Computed values

We ran r²SCAN on an O atom (bonded to 1 Ga and 3 Zn; 2.70 Å from the defect) at an O vacancy holding one H (charge +1; as H on metal; the missing O was bonded to 2 Ga and 1 Zn; nearest metals Ga at 2.1 Å, Zn at 2.3 Å, Ga at 2.4 Å, Ga at 3.0 Å and Zn at 3.2 Å) in amorphous Ga-Zn oxide (Ga:Zn = 1:2) (remark: such values missed their lab check; a learned potential made the glass; includes a lasting rearrangement of the glass; the sign means little, as η is near 1) and found that its ¹⁷O quadrupolar coupling constant C_Q is -1.50 MHz and its electric-field-gradient (EFG) asymmetry η is 0.99.

We ran r2SCAN ΔSCF on r2SCAN+rVV10 geometries on a C atom (in a molecule with no bond to the surface; bonded to H, 2 C and Zr; one of 5 alike) of intact adsorbed ZrCp(NMe2)3 on hydroxylated α-Al₂O₃(0001) (15.3 bridging OH/nm²) (at a coverage of 0.73/nm²) (remark: its lab check passed, but had no case like this) and found that its C 1s BE (vs. E_vac of the adsorbate-free surface, one-point calibration to experiment) is 288.86 eV.

We ran PBEsol on HSE06 geometries on interstitial O (charge 0; 2.9 Å into the amorphous Al2O3 from the interface; nearest its centre are O at 0.0 Å, O at 1.5 Å and Al at 2.1 Å) in a stack of Al₂O₃ on InGa₃Zn₂O₈ (both amorphous) (remark: atoms' shifts narrowly missed their lab check; one small model of the interface; includes a wider rearrangement of the stack) and found that its mean defect-induced chemical shift of the oxygen 1s binding energy (initial state, 2 atoms at 2.6 Å from the defect centre) is -0.41 eV, its initial-state O 1s core-level shift (CLS) in binding energy due to the defect for a single atom at 2.9 Å from its centre (lower in value of 2 inequivalent sites there) is -0.24 eV, its initial-state O 1s core-level shift (CLS) in binding energy due to the defect for a single atom at 2.9 Å from its centre (higher in value of 2 inequivalent sites there) is -0.08 eV, its initial-state Al 2p core-level shift (CLS) in binding energy due to the defect for a single atom at 2.9 Å from its centre (lower in value of 2 inequivalent sites there) is -0.17 eV, its initial-state Al 2p core-level shift (CLS) in binding energy due to the defect for a single atom at 2.9 Å from its centre (higher in value of 2 inequivalent sites there) is 0.16 eV and its initial-state contribution to the defect-induced In 3d binding-energy shift of an atom 3.3 Å from the defect's center is -0.13 eV.

We ran PBEsol ΔSCF on r2SCAN+rVV10 geometries on a C atom (bonded to 3 H and N; one of 2 alike) of intact adsorbed HNMe2 on bare GaAs (110) substrate (at a coverage of 0.74/nm²) (remark: its lab check passed, but had no case like this) and found that its C 1s BE (vs. E_vac of the adsorbate-free surface, one-point calibration to experiment) is 291.05 eV.

We ran G0W0@ωB97X-D3(BJ)//ωB97X-D3(BJ) on gaseous RuOBr (name: bromooxoruthenium) (remark: not checked against measurements; a ground state's spin is unsure) and found that its BE of occupied level 1 (levels counted from the highest, degeneracies grouped) is 9.4 eV, its BE of occupied level 2 (levels counted from the highest, degeneracies grouped) is 9.4 eV, its BE of occupied level 3 (levels counted from the highest, degeneracies grouped) is 9.5 eV, its BE of occupied level 4 (levels counted from the highest, degeneracies grouped) is 10.5 eV, its BE of occupied level 5 (levels counted from the highest, degeneracies grouped) is 10.5 eV and its BE of occupied level 6 (levels counted from the highest, degeneracies grouped) is 10.6 eV.

We ran r2SCAN+rVV10 on the reaction O-AlH2(NMe3)* + NH3 → O-AlH(NH2)(NMe3)* + H2 (co-reactant's ligand exchange; following O-H* + AlH3(NMe3) → O-AlH2(NMe3)* + H2; the grafted Al is bonded to one O of the surface) on α-cristobalite SiO2(101) with 4.9 single silanols per nm² (1.63 nm² cell) and found that its highest occupied orbital energy E_HOMO of the reacted slab (vacuum level at zero, any gaseous product desorbed) is -6.12 eV, its E_LUMO − E_vac of the slab after reaction, with any gaseous byproduct removed is -0.78 eV and its outward dipole moment change Δμ per cell after the reaction step, relative to the surface before it, excluding any gas-phase product is 0.19 e Å.

We ran DD-PBE0 on HSE06 geometries on a Zn dopant on a Ga site adjacent to an interstitial Li atom in monoclinic Ga₂O₃ (charge +2, spin 1, on the Ga site with 4 O at a mean 1.84 Å, about Cs symmetry, nucleus: O with 3 Ga at 1.86 to 1.99 Å, 2.43 Å from the atom with the most spin, mean of 2 alike) and found that its ¹⁷O A_iso is -22.3 MHz, its anisotropic ¹⁷O hyperfine coupling constant b (A∥ = a + 2b) is -14.4 MHz, its oxygen-17 quadrupole coupling constant (QCC) is 2.65 MHz and its Voronoi spin population of the atom is 0.165 electrons.

We ran rev-vdW-DF2 on acac adsorbed on Rh(100) (acac: acetylacetonate) (remark: this method missed its lab check) and found that its formation energy referenced to gas-phase CH₄, H₂O and H₂ is 3.72 eV.

When N on O's site near the interface of amorphous HfO2 on amorphous InGaZn4O7 (1.7 Å into the amorphous HfO2 from interface 2, at a site bonded to 3 Hf) is calculated with TASK (remark: one site in one model; a metastable level in HSE06; includes a wider rearrangement of the stack; not converged with the cell's size; the same calculation in HSE06 missed its lab check), the (+5/+4) charge transition level above the VBM of amorphous InGaZn₄O₇ is 1.53 eV.

We ran LDA on r2SCAN+rVV10 geometries on a ferroelectric Pca2_1 Hf₀.₅Zr₀.₅O₂(001) film sandwiched between Mo(110) electrodes under short-circuit conditions (8 cation layers thick, ordered alloy, bcc Mo strained to match the film, abrupt single-domain model, polarization referenced to cubic fluorite, top interface with all outermost cations replaced by Sc and 1/2 O removed per outermost cation, polarization pointing away from that interface) (remark: not checked against measurements) and found that its electron barrier shift ΔΦe at the upper interface (nonstoichiometric minus stoichiometric) is 0.90 eV.

We ran r²SCAN on a Ti dopant on a Hf site adjacent to an interstitial H atom in zircon-type HfSiO₄ (charge 0, C1 symmetry, local vibrational mode: the 2nd highest of 3, in a phonon gap) (remark: its lab check passed, but had no case like this) and found that its harmonic vibrational frequency is 798 cm⁻¹ and its harmonic vibrational frequency with ¹⁸O substituted for ¹⁶O at an O site 0.98 Å from the defect H atom is 776 cm⁻¹.

When perovskite SrTiO₃ with 2 Sr replaced by Na and 2 Ti by Ta in a supercell of 8 formula units (one SQS supercell relaxed to zero stress, Cm symmetry) is calculated with DD-PBE0 on r2SCAN+rVV10 geometries (remark: not checked against measurements), the calculated band gap is 3.70 eV.

We ran r2SCAN with HSE06 band edges on an interstitial Ni atom in cubic Y₂O₃ (Ia3̄, cubic) (at the chemical-potential limit giving the lowest formation energy, Δμ(Ni) = 0 eV (elemental reference)) (remark: a lower state may be missing; not checked against measurements) and found that its formation energy (EF = Eg/2) is 2.50 eV.

We ran rev-vdW-DF2 on the band of the Mo-O stretch of O bonded to Mo and two W (mixed with the symmetric W-O stretch of O bonded to Mo and two W; one mode per cell) at the reacting site after the step MoO2Cl2 → MoO2Cl* + Cl* on clean W(110) (cell covering 1.1 square nanometres) (remark: not checked against measurements; the product may have lower forms) and found that its IR band intensity per simulation cell (electric field along the surface normal) is 0.0 km/mol.

We ran rev-vdW-DF2 on the band of the C-H stretch of CH bonded to two C and Ru (5 modes per cell) at the reacting site after the step RuCp2 → Ru(C5H5)* + C5H5* on (2×2)-O/Ir(111), 0.25 ML in fcc hollow sites (cell covering 1.0 square nanometres) (remark: not checked against measurements; the product may have lower forms) and found that its IR band intensity per simulation cell (electric field along the surface normal) is 1.5 km/mol.

When F on O's site next to Y on Zr's site in HfZrO4 (Pc) (polar orthorhombic phase, Hf and Zr in alternate (001) planes, charge 0, on the O site with 2 Zr at 2.04 to 2.16 Å and 1 Hf at 2.13 Å) is calculated with r²SCAN (remark: such values missed their lab check), the O 1s binding energy shift from the defect-free crystal in the initial-state approximation, for one atom 3.0 Å from the defect centre (lower value of 2 site types at this distance) is 0.01 eV, the initial-state ΔEB(O 1s) w.r.t. perfect crystal (one atom at r = 3.0 Å from defect center, higher-valued of 2 site types at this r) is 0.07 eV, the O 1s binding energy shift from the defect-free crystal in the initial-state approximation, for one atom 3.3 Å from the defect centre (lower value of 2 site types at this distance) is -0.12 eV, the initial-state ΔEB(O 1s) w.r.t. perfect crystal (one atom at r = 3.3 Å from defect center, higher-valued of 2 site types at this r) is 0.05 eV, the initial-state O 1s BE shift vs. pristine bulk (one atom, 3.4 Å from defect center) is 0.02 eV and the initial-state O 1s BE shift vs. pristine bulk (one atom, 3.5 Å from defect center) is 0.05 eV.

When B hopping between interstitial positions in AlV₂C (P6₃/mmc, hexagonal) (B adjacent to 4 Al and 2 V at the highest saddle for diffusion parallel to the (001) plane) is calculated with r²SCAN (remark: rough, from a coarse k-mesh), the Ω_rel is 5.2 Å^3.

When Li at the Cu(111)/TiN(111) coincidence interface with N-terminated TiN (solute on an Cu site, 0.8 Å from the interface, 0.66 nm²/solute, 4:3 matched surface cells, rotated 30°, TiN strained by -2.4%/-2.4%) is calculated with r²SCAN (remark: not checked against measurements; an idealized interface, with no sites tried inside the TiN), the solute segregation energy, referenced to a substitutional site in bulk Cu (negative values favour segregation) is -1.12 eV.

When Ho:ZrO₂ in the antipolar Pbca phase, 18.8 cation% Ho, with compensating V_O on 4.69% of O sites (cell and ions relaxed to zero stress, single Zr₂₆Ho₆O₆₁ SQS cell) is calculated with HSE06 on r2SCAN+rVV10 geometries (remark: not checked against measurements; the antipolar phase is strongly distorted; a more distorted form of the stress-free antipolar phase is lower; 4f levels left out), the calculated band gap (counting any defect levels) is 5.00 eV.

When (Al, H)-codoped Pbcn Hf₀.₅Zr₀.₅O₂ with 6.25% of the cations replaced by Al and 3.12% of the anions by H (cell and ions relaxed to zero stress, single Hf₁₅Zr₁₅Al₂O₆₂H₂ SQS cell) is calculated with r2SCAN+rVV10, the effective CN of Al is 5.2, the average bond distance of Al to its bonded neighbors is 1.899 Å, the effective CN of Hf is 5.8, the average bond distance of Hf to its bonded neighbors is 2.076 Å, the effective CN of Zr is 5.7 and the average bond distance of Zr to its bonded neighbors is 2.094 Å.

We ran r2SCAN+rVV10 on polar orthorhombic (Pca21) Hf0.5Zr0.5O2 with La on 3.12% of the cation sites, Gd on 3.12% of the cation sites and compensating vacancies on 1.56% of the O sites (stress-free, one quasi-random Hf15Zr15LaGdO63 cell, uniform polarization reversal with oxygen crossing the cation planes, through Pbcm) (remark: not checked against measurements) and found that its polarization switching barrier is 138.7 meV per formula unit, its E_reversed − E_initial (dopants fixed in place) is -3.3 meV per formula unit and its Ps along c (ΔP/2) is 65.5 μC/cm2.

We ran PBEsol on HSE06 geometries on an Ag dopant on a Sn site in rutile SnO₂ (P4₂/mnm, tetragonal) (charge state 0, total spin 1/2, point group close to C2h) and found that its total spin population on the Ag atoms is 0.32 electrons, its total spin population on the O atoms is 0.67 electrons and its total spin population on the Sn atoms is 0.01 electrons.

We ran r2SCAN + T-matrix on a Ge dopant on a C site in 4H-SiC (4H structure, h site of the C sublattice, charge-neutral defect) (remark: not checked against measurements) and found that its lowest resonance frequency in phonon scattering from the phase shifts, including broad resonances is 5.4 THz.

When AlH(CH3) adsorbed on Al-terminated Ni2Al3(10-11) is calculated with rev-vdW-DF2, the d_min(Al_ads-Al_surf) is 2.71 Å, the shortest interfacial H–Al bond, adsorbate H to surface Al is 1.72 Å, the intra-adsorbate Al–C bond length is 1.97 Å, the intra-adsorbate C–H bond length is 1.10 Å and the intra-adsorbate Al–H bond length is 1.76 Å.

We ran r2SCAN with half a core hole on the O atom (of those within 4 Å) whose 1s level changes most at an O vacancy (charge 0) in In-Ga-Zn oxide (amorphous, 10:1:1 metal atomic ratio) (remark: such values missed their lab check; a learned potential made the glass; some sites may ionize in a larger cell; some sites aren't minima in HSE06; some sites include a lasting rearrangement of the glass) and found that its spread (1 s.d.) of the shift in the centre of gravity of the O K-edge absorption among 26 sites is 0.26 eV, its mean O K-edge XAS centroid shift for the 4 sites bonded to 2 In and 1 Ga, relative to the same atom in the defect-free structure is -0.05 eV, its site-matched ΔEc of the O K edge relative to the pristine host, averaged over 6 sites bonded to 3 In is -0.16 eV and its site-matched ΔEc of the O K edge relative to the pristine host, averaged over 8 sites bonded to 4 In is -0.32 eV.

We ran r2SCAN+rVV10 on monolayer boron phosphide on a polar monolayer of α-In2Se3-type Ga2S3 (2×2 on √3×√3 cells, rotated by 30°, the polar layer strained to fit, the polar layer's dipole towards boron phosphide, which lies on its fourfold side) (remark: not checked against measurements) and found that its calculated band gap is 1.08 eV.

We ran HSE06-D3(BJ)//r2SCAN+rVV10 on the reaction Si2H6(g) → SiH3* + SiH3* (dissociative adsorption) at two atoms of one trimer (bare As and bare As) on clean InAs(111)B(2×2) slab (cell cross-section 1.92 nm² parallel to the surface) (remark: r2SCAN+rVV10 missed its lab check on barriers) and found that its activation energy from the adsorbed state is 1.98 eV, its transition-state energy relative to the separated reactants is 1.33 eV, its barrier for the reverse reaction is 2.21 eV and its overall reaction barrier, maximum energy rise from any state to a subsequent state is 1.98 eV.

We ran harmonic transition-state theory on optB88-vdW//rev-vdW-DF2 on the reaction Mo(CH2CHCH2)Cp(CO)2* → Mo(CH2CCH2)Cp(CO)2* + H* on Mo(111) (remark: the same calculation in rev-vdW-DF2 missed its lab check on barriers; the barrier may be far too high, as the path may not begin at the reactant's lowest pose) and found that its lg(k_fwd/s⁻¹) at 200 °C is 5.3, its lg(k_fwd/s⁻¹) at 300 °C is 6.8, its lg(k_fwd/s⁻¹) at 400 °C is 7.8, its log10(k_rev/s⁻¹) at 300 °C, per site at unit coverages is 0.8 and its log10 of the reactive sticking probability at 300 °C is 0.0.

When NbHCl₄ + SiH₄ → NbH₂Cl₃ + SiH₃Cl (gas-phase ligand exchange) is calculated with ωB97M-V//ωB97X-D3(BJ), the κ_Eckart (highest TS, 100 °C) is 1, the κ_Eckart (highest TS, 200 °C) is 1, the κ_Eckart (highest TS, 300 °C) is 1 and the κ_Eckart (highest TS, 400 °C) is 1.

We ran ωB97M-V/C-PCM//B3LYP-D4 on neutral Mo–O bond hydrolysis in MoO₂(OH)–OMoO₂OH (MoO₃ cluster model) in water (hydrolysis in pure water, 3 additional explicit water molecules) (remark: this method missed its lab check; the change with temperature is unreliable; the metal has fewer neighbors than in many solids, so may react far more easily than its film; the metal may hold too few waters; ωB97M-V's barriers on metals are below measured ones; forms with a further bridge, which can be much lower, were left out) and found that its decadic logarithm of the Eyring–Polanyi rate per bond in s⁻¹ at 80 °C in neat water is 6.3 and its decadic logarithm of the Eyring–Polanyi rate per bond in s⁻¹ at 160 °C in neat water is 7.4.

When an O atom (bonded to 1 Ga at 1.89 Å, 1 W at 1.90 Å and 1 In at 2.22 Å; bonded to the added W; 6.3 Å into the amorphous InGaZnO4 from the other interface) at W on Ga's site with added H (charge +3; spin moment 1 μB; 6.8 Å into the amorphous InGaZnO4 from the interface) in a stack of amorphous SiO2 on amorphous InGaZnO4 is calculated with PBEsol ΔSCF on HSE06 geometries (remark: atoms' shifts narrowly missed their lab check; one small model of the interface; includes a wider rearrangement of the stack; an unsure alignment), the O 1s ΔBE (initial-state part, ref. mean BE inside a-InGaZnO₄ without the defect) is 1.61 eV and the O 1s final-state shift, referenced to the mean peak position in the interior of the pristine amorphous InGaZnO₄ is -0.22 eV.

When Se-doped Ge (Fd-3m, 6.8×10²⁰ cm⁻³, 1.56 at.% substitutional Se) (periodically repeated neutral dopants, lattice constants fixed at the undoped r2SCAN values, no SOC, L-point conduction band edge) is calculated with r²SCAN (remark: not checked against measurements; its carriers are neither clearly free nor bound), the Γ-valley energy relative to the conduction band minimum in the undoped host is -0.062 eV, the Γ-valley energy relative to the conduction band edge (doped minus undoped) is -0.022 eV and the energy above the CBM of the electron valley 0.81 of the way from the zone center to X, without doping is 0.346 eV.